Computed values

r²SCAN+D3(BJ) run on Mo2SSe2Te (space group Pm) finished: average nearest-neighbor distance around Mo (CN = 6) = 2.545 Å